r2SCAN meta-GGA predicts that interstitial Li at the P core of the 60° perfect dislocation in InP (F-43m, No. 216) (Burgers vector 1/2⟨110⟩, line along ⟨110⟩, glide plane (111), core structure: glide set, with a 5/7 ring and a single period, one defect per 16.7 Å of line) has a shortest interatomic distance to Li at the core in charge state +1 of 2.53 Å, a Löwdin Q(Li), core site, charge state +1 of 0.73 e, a distance of the lowest-energy site from the dislocation core centre, charge state +1 of 1.7 Å and a ΔV/V (Voronoi) of its most favorable site in the clean core (q = +1) of -0.1 %.